Simulation summary

With r2SCAN+U, we obtain for orthorhombic vanadium(IV) oxide (Pbca) a modulus of elasticity in shear of 96 GPa.
Calculations on cubic zirconium(IV) selenide (Fd3̄m) with r2SCAN+rVV10 yield a modulus of elasticity in shear of 26 GPa and an E of 66 GPa.
Calculations on orthorhombic CuCsO (Ibca) with r2SCAN+U yield a modulus of elasticity in shear of 8 GPa and an E of 22 GPa.
With r²SCAN, we obtain for In5O2 (P-3m1) a modulus of elasticity in shear of 15 GPa and an E of 41 GPa.
Calculations on wulfenite (PbMoO4) (I41/a) with r²SCAN yield a modulus of elasticity in shear of 26 GPa and an E of 70 GPa. When PbMoO4 (I41/a) is measured, the shear modulus is 24 GPa and the Young's modulus is 66 GPa.
Calculations on tetragonal AlLiGe (P4/nmm) with r²SCAN yield a modulus of elasticity in shear of 26.5 GPa and an E of 66.8 GPa.
With r2SCAN+rVV10, we obtain for TlCuS (P4/nmm) a modulus of elasticity in shear of 12 GPa and an E of 33 GPa.
With r²SCAN, we obtain for hexagonal CdCu₃ (P6₃/mmc) a modulus of elasticity in shear of 30 GPa and an E of 84 GPa.